First-principles data

Ca8Zn2Sn (Imm2, no. 44)
functional: r2SCAN
avg. Bader vol. (Ca): 19.5 Å³
avg. Bader vol. (Zn): 66.0 Å³
avg. Bader vol. (Sn): 64.0 Å³

Ni5Cu2Al (Pbam, no. 55)
functional: r2SCAN
avg. Bader vol. (Ni): 11.9 Å³
avg. Bader vol. (Cu): 11.4 Å³
avg. Bader vol. (Al): 5.2 Å³